Calculated properties

According to r²SCAN+SOC, monoclinic C14H16N2O6S2 [P21/c] has a spin-orbit-induced spin splitting in the valence band of 0.00 meV, an α (VB spin splitting) of 0.00 eV Å, a conduction-band spin splitting Δ_c of 0.00 meV and a CB spin-splitting coefficient α of 0.00 eV Å.
At the r²SCAN+SOC level, tetragonal Sr2BeGe2O7 [P-421m] shows a spin-orbit-induced spin splitting in the valence band of 1 meV and a conduction-band spin splitting Δ_c of 0.00 meV.
According to r²SCAN+SOC, orthorhombic NaMg2IO6 [Pnnm] has a spin-orbit-induced spin splitting in the valence band of 0.00 meV, an α (VB spin splitting) of 0.00 eV Å, a conduction-band spin splitting Δ_c of 0.00 meV and a CB spin-splitting coefficient α of 0.00 eV Å.
At the r²SCAN+SOC level, triclinic C6H2O2Cl4·3H2O [P-1] shows a spin-orbit-induced spin splitting in the valence band of 0.00 meV, an α (VB spin splitting) of 0.00 eV Å, a conduction-band spin splitting Δ_c of 0.00 meV and a CB spin-splitting coefficient α of 0.00 eV Å.